Simulation summary

According to rev-vdW-DF2, neutral Ir on the Nb site (IrNb) in IrNbTa₂ (space group Fm-3m) (32-atom cell, chemical potentials of the pure elements) (remark: doubtful: it includes the strain energy of another functional's geometry) has an energy of formation of 0.36 eV.
According to LAK, a neutral Ni monovacancy (VNi) in melonite (NiTe₂) (in the nickel-rich limit, using a cell of 27 atoms) (remark: doubtful: it includes the strain energy of another functional's geometry) has an energy of formation of 1.17 eV.
At the PET-OMat-S (machine-learned potential) level, neutral Te on the In site (TeIn) (6-fold site) in In₃Te₄ (space group Fd-3m) (in the indium-rich limit, using a cell of 28 atoms) shows an energy of formation of 1.81 eV.
According to DFT (PBEsol), a neutral Ti monovacancy (VTi) in TiSi (space group Cmmm) (Si-rich chemical potentials, 32 atoms per supercell, biaxial ε_∥ = +0.8% in (010)) has an energy of formation of 0.34 eV.